Calculated properties

scandium indium aluminum nitride (Sc$_3$In$_2$AlN$_6$) (space group P2/m), carbon-on-nitrogen substitution (next to 4 In and 2 Sc), 8.33% C substitution / r2SCAN+D3(BJ)-ATM / net spin moment of the cell: 1 μB / largest spin moment on one atom: 0.446 μB